DFT results

We ran DFT-HSE06 on the vacancy-Cu pair (V$_\text{O}$–Cu$_\text{Zn}$) in wurtzite zinc monoxide (P6$_3$mc, hexagonal) (in its lowest form at each charge) (remark: not checked against measurements) and found that its change in formation energy at a hydrostatic volume change of -1.5% (charge +2, Fermi level at the valence band top) is 178 meV, its change in formation energy at a hydrostatic volume change of +1.5% (charge +2, Fermi level at the valence band top) is -182 meV, its change in formation energy at -2% biaxial strain in the (001) plane (charge +2, Fermi level at the valence band top) is 384 meV, its change in formation energy at +2% biaxial strain in the (001) plane (charge +2, Fermi level at the valence band top) is -451 meV, its change in formation energy at -1% strain under uniaxial stress along [100] in the most favourable orientation (charge +2, Fermi level at the valence band top) is 84 meV and its change in formation energy at +1% strain under uniaxial stress along [100] in the most favourable orientation (charge +2, Fermi level at the valence band top) is -42 meV. When the aqueous cleavage of the Si-O bond of Si(OH)3-OAs(OH)2 (a cluster model of arsenic-doped oxide) by water (helped by H3PO4) (3 further explicit waters, etchant at 1 mol/L, associative path) is calculated with PBE0-D3(BJ)/SMD//B3LYP-D4 (remark: this method missed its lab check; in ωB97M-V/SMD it lies below a neighboring minimum, so is no barrier from that side), the Gibbs energy of the first transition state relative to the separated reactants (Si-O forms, 25 °C) is 55.0 kJ/mol. We ran r2SCAN+rVV10//rev-vdW-DF2 on the reaction Al(N(CH3)2)(hfac)* → Al(N(CH3)2)* + hfac* on Al-terminated θ-CuAl2(001) (hfac: hexafluoroacetylacetonate) (remark: the same calculation in rev-vdW-DF2 missed its lab check; the barrier may be too low, as DFT didn't follow the whole path; the barrier may be far too high, as the path may not begin at the reactant's lowest pose) and found that its activation barrier from the adsorbed reactant is 1.25 eV. When Ru incorporated on the Hf sublattice (Ru$_\text{Hf}$) in baddeleyite-type hafnium(IV) oxide (charge -2) is calculated with DFT-r2SCAN (remark: such values missed their lab check, which had only other elements; the frozen core may make Hf's shifts 10 to 20% too large), the initial-state Hf 4f binding-energy shift from the perfect crystal (one atom 3.0 Å from the defect's centre) is -0.46 eV, the initial-state Hf 4f binding-energy shift from the perfect crystal (one atom 3.3 Å from the defect's centre, the lower in value of 2 sorts there) is -0.47 eV, the initial-state Hf 4f binding-energy shift from the perfect crystal (one atom 3.3 Å from the defect's centre, the higher in value of 2 sorts there) is -0.40 eV, the initial-state Hf 4f binding-energy shift from the perfect crystal (one atom 3.4 Å from the defect's centre) is -0.41 eV, the initial-state Hf 4f binding-energy shift from the perfect crystal (one atom 3.5 Å from the defect's centre) is -0.50 eV and the initial-state Hf 4f binding-energy shift from the perfect crystal (one atom 3.6 Å from the defect's centre) is -0.58 eV. We ran rev-vdW-DF2 with HSE06 band edges on Er incorporated on the Si sublattice (Er$_\text{Si}$) in α-quartz silicon(IV) oxide (P3$_2$21, trigonal) (with the pure elements as reservoirs) (remark: not converged with the cell's size; the guest's 4f shell is frozen; not checked against measurements) and found that its formation energy with Fermi level in mid gap is 0.84 eV and its most stable charge with Fermi level in mid gap is -1 e. We ran DFT-r2SCAN on an O atom (bonded to 2 In and 2 Zn; 3.92 Å from the defect) at an O vacancy (charge 0; the missing O was bonded to 2 In and 2 Zn; nearest metals In at 1.7 Å, Zn at 2.2 Å, In at 2.4 Å, Zn at 2.6 Å and Zn at 3.3 Å) in amorphous In-Zn-O with In:Zn = 2:1 (remark: such values missed their lab check; a learned potential made the glass) and found that its quadrupole coupling C_Q of ¹⁷O is 2.10 MHz and its field-gradient asymmetry η is 0.75. We ran DFT-r2SCAN on Mo substituting for Ni at the Σ5 (310)[001] symmetric tilt grain boundary in NiAl with the CsCl structure (substituting for Ni 1.2 Å from the boundary plane, one solute atom per 0.78 nm²) (remark: not checked against measurements) and found that its segregation energy from a substitutional site in bulk NiAl (negative if bound) is -0.41 eV. We ran r2SCAN ΔSCF on r2SCAN+rVV10 geometries on a surface Si atom (bonded to F and 2 N, and to F of the adsorbate; 0.4 Å below the adsorbate-free surface's top heavy atom) beside reacted F2 (split into F (on N) and F (on Si)) on β-Si3N4(0001) with 6.0 F and 6.0 NH per nm² (coverage 0.67 per nm²) (remark: its lab check passed, but had no case like this; other products may be lower) and found that its core-level Si 2p3/2 binding energy (from the vacuum level of the adsorbate-free surface, calibrated to one measured line) is 108.00 eV, its core-level Si 2p3/2 binding-energy shift (relative to the substrate's own line) is 1.21 eV, its initial-state part of the Si 2p3/2 shift (relative to the substrate's own line) is 0.44 eV and its final-state (screening) part of the Si 2p3/2 shift (relative to the substrate's own line) is 0.77 eV. We ran HSE06 on r2SCAN geometries on an O atom (bonded to 2 In and 1 Ga; 3.22 Å from the defect) at an O vacancy (charge +2; the missing O was bonded to 2 In and 1 Ga; nearest metals In at 2.5 Å, In at 2.6 Å, Ga at 2.6 Å, Ga at 3.2 Å and Zn at 3.2 Å) in amorphous InGaZnO$_4$ generated with a cooling rate of 3 K/ps (remark: such values missed their lab check; a learned potential made the glass) and found that its quadrupole coupling C_Q of ¹⁷O is 5.09 MHz. We ran a collision-limit estimate on PBE0-D3(BJ) on the gas-phase reaction Ta(CH2SiMe3)Cl4 → TaCl4 + CH2SiMe3 (remark: not checked against measurements) and found that its log10 of an upper bound on the high-pressure rate constant in s⁻¹ (200 °C) is -6.0, its log10 of an upper bound on the high-pressure rate constant in s⁻¹ (300 °C) is -1.3 and its log10 of an upper bound on the high-pressure rate constant in s⁻¹ (400 °C) is 2.0. We ran LC-ωPBE on a near-interface N dangling bond back-bonded to three Ga atoms in Al$_2$O$_3$/GaN(0001) (1.1 Å into the GaN from interface 2, the N face, (000-1), of GaN against Al2O3, total charge 0, reaction: N• + H2 → N-H + H) (remark: one path at one site in one model; the start was held apart, and is no minimum; the released atom ends up bonded, not free; a doubtful saddle; no saddle lies above both ends; not checked against measurements) and found that its forward barrier is 0.00 eV. When HF attack on a B(OH)$_2$-OB(OH)$_2$ cluster representing B$_2$O$_3$ with B–O bond rupture in aqueous medium (3 further explicit waters, etchant at 1 mol/L, associative path) is calculated with DLPNO-CCSD(T)/CBS//B3LYP-D4 plus ωB97M-V/SMD solvation (remark: this method missed its lab check), the Gibbs energy barrier at 25 °C (largest rise from the reactants or any minimum reached first) is 57.5 kJ/mol and the log10 of the Eyring rate per bond in s⁻¹ (25 °C, 1 mol/L of etchant) is 2.7.